Computed values

the transition state in the aqueous oxidation of the Ge-H bond of GeH(GeH3)(OH)-H (a cluster model of germanium) by peracetic acid, 3 further explicit waters, etchant at 1 mol/L, one-step oxidation; at this point: Ge-O forms, H-O forms, Ge-H breaks, O-O breaks and 2 H transfers / B3LYP-D4/C-PCM / Ge–H_LG distance (LG: leaving group) 1.632 Å / magnitude of the unstable-mode frequency 817 1/cm / forming Ge–O bond distance 2.972 Å / bond angle between the attacking and departing groups 13 °
second transition state in the aqueous cleavage of the Ge-H bond of GeH(GeH3)2-H (a cluster model of germanium) by OH⁻, 4 further explicit waters, etchant at 1 mol/L, direct path with no adduct; at this point: H transfer / B3LYP-D4/C-PCM / Ge–H_LG distance (LG: leaving group) 3.347 Å / magnitude of the unstable-mode frequency 1335 1/cm
gas-phase silyl-transfer TS leading from the reactants GeH4 and SiH4 to the products GeH3SiH3 and H2, singlet pathway / ωB97X-D3(BJ) / breaking germanium–hydrogen bond distance 1.89 Å / Ge-H Mayer bond order (breaking bond) 0.27 / breaking hydrogen–silicon bond distance 1.70 Å / H-Si Mayer bond order (breaking bond) 0.46 / forming Ge–Si bond length 2.68 Å / MBO of the forming Ge–Si bond 0.52
the transition state in the aqueous cleavage of the Ge-H bond of GeH(GeH3)2-H (a cluster model of germanium) by HF2⁻ with NH4⁺, 3 further explicit waters, etchant at 1 mol/L, its parts already together, direct path with no adduct; at this point: 2 Ge-F bonds form, Ge-H breaks and H transfer / B3LYP-D4/C-PCM / Ge–H_LG distance (LG: leaving group) 1.933 Å / magnitude of the unstable-mode frequency 560 1/cm